DFT results

Cleavage along a (110) plane decorated with H interstitials in cubic Mo (molybdenum) (Im-3m) (3.56 H per nm² or 1 per 4 primitive cells of the plane, neutral cell, cut between atomic planes 2.23 Å apart) was studied in r2SCAN meta-GGA (remark: not checked against measurements), where its change in work of separation per H solute atom vs. the undoped crystal, without surface relaxation equals -1.12 eV, its maximum traction under rigid separation equals 36.3 GPa and its relative change in peak traction with respect to the pure crystal equals -8.5 %. Cleavage through a sheet of interstitial H in the (111) plane of Al (Fm-3m) (7.26 H per nm² or 1 per 2 primitive cells of the plane, neutral cell, cut between atomic planes 2.30 Å apart) was studied in PBEsol on rescaled r2SCAN geometries (remark: not checked against measurements), where its change in work of separation per H solute atom vs. the undoped crystal, without surface relaxation equals -0.44 eV, its rigid-block cohesive strength estimated at the separation of maximum traction in r2SCAN equals 9.00 GPa and its relative change in cohesive strength vs. the pure crystal (estimated at the r2SCAN peak-stress separation) equals -26.2 %. Cleavage along a (10-10) plane decorated with H interstitials in hexagonal AlN (aluminum nitride) (P63mc) (wurtzite structure, 12.95 H per nm² or 2 per primitive cell of the plane, neutral cell, cut between atomic planes 1.79 Å apart, with Al and N outermost on both sides) was studied in PBEsol on rescaled r2SCAN geometries (remark: not checked against measurements; the guests' form in the crystal is probably only metastable), where its change in work of separation per H solute atom vs. the undoped crystal, without surface relaxation equals -0.61 eV, its rigid-block cohesive strength estimated at the separation of maximum traction in r2SCAN equals 33.8 GPa and its relative change in cohesive strength vs. the pure crystal (estimated at the r2SCAN peak-stress separation) equals -19.6 %.